Computed values

otherwise bare Si(001)-2×1, band of the Si-Cl stretch of Cl bonded to Si (mixed with the motion of the slab's own bonds; one mode per cell) at the reacting site before the step Cl* + H* → HCl(g) (at neighbouring atoms of two dimers in one row (Si-Cl and Sn-H)), in-plane cell area of 2.4 nm²; r2SCAN+rVV10; average length of the stretching bonds: 2.072 Å; Cartesian force constant of the bonded pair projected onto the bond axis: 13.8 eV/Å²
α-cristobalite SiO<sub>2</sub>(101) surface with 4.9 NH<sub>2</sub>/nm², band of the symmetric N-H stretch of weakly hydrogen-bonded NH2 bonded to Si (the lower in wavenumber of 2 such; one mode per cell) at the reacting site before the step N-H* + Hf(NEtMe)4 → N-Hf(NEtMe)3* + HNEtMe, in-plane cell area of 1.6 nm²; r2SCAN+rVV10 (remark: one of several forms of this termination); average length of the stretching bonds: 1.018 Å; Cartesian force constant of the bonded pair projected onto the bond axis: 40.0 eV/Å²; length of the H···N hydrogen bond: 2.44 Å